Computed values

| Compound | Symmetry | Functional | Remark | Enthalpy of mixing ΔH$_{mix}$ from the Pmm2 end members CaPbTi$_{2}$O$_{6}$ and CaPbHf$_{2}$O$_{6}$ [meV/atom] |
|---|---|---|---|---|
| CaPbHfTiO$_{6}$ | Pm, #6 | MACE-MPA-0 (machine-learned potential) | doubtful: the cell and its end members may not have kept one structure | 9.910 |